Simulation summary

hydroxylated m-HfO2(-111) with terminal and bridging OH coverages of 2.3 and 2.3 nm⁻², F atom (in F5W; bonded to W; F-W 1.84 Å) of the adsorbed product of the step O-H* + WF6 → O-WF5* + HF, coverage 0.76 per nm² by r2SCAN on r2SCAN+rVV10 geometries (remark: the product may have lower forms) -> Bader charge of F (ground state) -0.58 e, Bader charge of F (with the core hole, counting its charge) 0.06 e, adsorbate's gain of Bader electrons with the core hole (which overstates the charge transfer) 0.36
amorphous Al2O3 surface with F at an areal density of 7.2 atoms/nm², F atom (bonded to C, and to Al of the surface) of intact adsorbed CHF3, coverage 0.90 per nm² by r2SCAN on r2SCAN+rVV10 geometries (remark: one small patch, and a learned potential made the glass; the surface is metastable, as it has a lower form) -> Bader charge of F (ground state) -0.69 e, Bader charge of F (with the core hole, counting its charge) 0.03 e, adsorbate's gain of Bader electrons with the core hole (which overstates the charge transfer) 0.08